DFT results

Task: estimate the DFT-PBEsol result for tetragonal Cu2Zr3Y (P4mm).
Answer: electronic DOS in a window of about ±0.4 eV centered on the Fermi energy 0.853 states/eV per atom, G_VRH 42.35 GPa, Young's modulus (Voigt–Reuss–Hill average) 111.0 GPa, elastic stiffness c11 151.7 GPa, elastic stiffness c12 60.43 GPa and elastic stiffness c13 79.69 GPa

Q: What does DFT-PBEsol give for tetragonal Pd2PtZr (P4/mmm) (remark: doubtful: the average over energy may be far from the value at the Fermi level itself, and can even change the other way)?
A: The electronic DOS in a window of about ±0.4 eV centered on the Fermi energy is 0.464 states/eV per atom.

Q: What does AM05 give for a neutral N vacancy in Ta4Al2CN (P-3m1) (32-atom cell)?
A: The electronic DOS in a window of about ±0.4 eV centered on the Fermi energy is 0.373 states/eV per atom.

Task: estimate the v2-sregTM result for tetragonal MoTaN (P4/nmm).
Answer: electronic DOS in a window of about ±0.4 eV centered on the Fermi energy 0.273 states/eV per atom

Q: What does BEEF-vdW give for a P_i⁰ center in monoclinic La3PSe2 (C2/m) (36-atom cell)?
A: The electronic DOS in a window of about ±0.4 eV centered on the Fermi energy is 0.514 states/eV per atom.

Task: estimate the DFT (LDA) result for orthorhombic Ta2HfSiGe (Pmc2_1).
Answer: electronic DOS in a window of about ±0.4 eV centered on the Fermi energy 0.330 states/eV per atom

Q: What does TM give for an O_i⁰ center in monoclinic Zn11Sr3 (C2/m) (28-atom cell)?
A: The electronic DOS in a window of about ±0.4 eV centered on the Fermi energy is 0.367 states/eV per atom.

Task: estimate the rev-vdW-DF2 result for a neutral Al-on-Sc antisite in ScPt6Al (P4/mmm) (32-atom cell).
Answer: electronic DOS in a window of about ±0.4 eV centered on the Fermi energy 0.565 states/eV per atom

Q: What does WC give for ScMo2Al2In2 (Imm2)?
A: The electronic DOS in a window of about ±0.4 eV centered on the Fermi energy is 0.547 states/eV per atom.

Q: What does DFT (LDA) give for a Se_O center in tetragonal ScGeO (P4/nmm) (1 in 8)?
A: The electronic DOS in a window of about ±0.4 eV centered on the Fermi energy is 0.233 states/eV per atom.

Q: What does mBEEF give for tetragonal Pd6HfTi (P4/mmm)?
A: The electronic DOS in a window of about ±0.4 eV centered on the Fermi energy is 0.599 states/eV per atom.

Task: estimate the DFT (LDA) result for a Pt_Al center in purple gold (AuAl2) (1 in 16).
Answer: electronic DOS in a window of about ±0.4 eV centered on the Fermi energy 0.341 states/eV per atom

Q: What does OFR2 give for rhombohedral InScTe2 (R3m) (remark: doubtful: the average over energy may be far from the value at the Fermi level itself, and can even change the other way)?
A: The electronic DOS in a window of about ±0.4 eV centered on the Fermi energy is 0.235 states/eV per atom.

Task: estimate the r²SCAN+rVV10 result for a Va_Y⁰ center (next to 2 Ni and 5 Pt) in monoclinic NiPt2Y3 (P2_1/m) (24-atom cell).
Answer: electronic DOS in a window of about ±0.4 eV centered on the Fermi energy 0.592 states/eV per atom

Q: What does rVV10 give for tetragonal InAgMg14 (P4/mmm)?
A: The electronic DOS in a window of about ±0.4 eV centered on the Fermi energy is 0.423 states/eV per atom.

Task: estimate the r²SCAN+D3(BJ) result for a Bi_Hf center (5-fold site) in monoclinic Hf3S4Te2 (C2/m) (1 in 9) (remark: doubtful: the average over energy may be far from the value at the Fermi level itself, and can even change the other way).
Answer: electronic DOS in a window of about ±0.4 eV centered on the Fermi energy 0.124 states/eV per atom